First-principles data

When Ga₅Zr₃ (space group Pmmm) is calculated with DFT (r2SCAN), the ρ is 7.168 g/cm3, the ⟨d_NN⟩ is 2.828 Å, the lattice constant a is 3.987 Å, the lattice constant b is 4.163 Å, the cell length c is 8.686 Å and the ⟨d_NN⟩ (Zr site, 12-fold coordination) is 2.962 Å.
When CuAuBiSn2 (space group P3m1) is calculated with DFT (PBEsol), the ρ is 10.19 g/cm3, the ⟨d_NN⟩ is 2.718 Å, the lattice constant a is 4.095 Å, the cell length c is 7.932 Å and the ⟨d_NN⟩ (Bi site, 11-fold coordination) is 3.474 Å.
We ran r²SCAN+D3(BJ) on Ga₂Sb₂Se₃Te₃ (space group P2/m) and found that its ρ is 6.115 g/cm3, its ⟨d_NN⟩ is 2.696 Å, its lattice constant a is 7.019 Å, its lattice constant b is 3.985 Å, its cell length c is 9.936 Å and its interaxial angle β in the conventional cell is 101.5 degrees.
We ran DFT (r2SCAN) on Ba2PtPdGe4 (space group Amm2) and found that its ρ is 7.661 g/cm3, its ⟨d_NN⟩ is 2.767 Å, its lattice constant a is 7.092 Å, its lattice constant b is 4.230 Å, its cell length c is 12.53 Å and its ⟨d_NN⟩ (Ge site, 8-fold coordination) is 2.904 Å.
We ran DFT (r2SCAN) on Al₂Ir₃Nb (space group P4/mmm) and found that its ρ is 14.07 g/cm3, its ⟨d_NN⟩ is 2.615 Å, its lattice constant a is 2.919 Å, its cell length c is 10.03 Å and its ⟨d_NN⟩ (Nb site, 12-fold coordination) is 2.852 Å.
When Hg₃ZnTeSe₃ (space group Cm) is calculated with DFT (PBEsol), the ρ is 7.485 g/cm3, the ⟨d_NN⟩ is 2.586 Å, the lattice constant a is 16.02 Å, the lattice constant b is 4.309 Å, the cell length c is 7.489 Å and the interaxial angle β in the conventional cell is 117.7 degrees.
We ran DFT (r2SCAN) on LaPt2Ga (space group P63/mmc) and found that its ρ is 11.97 g/cm3, its ⟨d_NN⟩ is 2.747 Å, its lattice constant a is 4.393 Å, its cell length c is 9.938 Å and its ⟨d_NN⟩ (Pt site, 11-fold coordination) is 2.964 Å.
We ran DFT (PBEsol) on Ir₂FeMo (space group P4/mmm) and found that its ρ is 16.72 g/cm3, its ⟨d_NN⟩ is 2.660 Å, its lattice constant a is 3.763 Å, its cell length c is 3.762 Å and its ⟨d_NN⟩ (Mo site, 12-fold coordination) is 2.660 Å.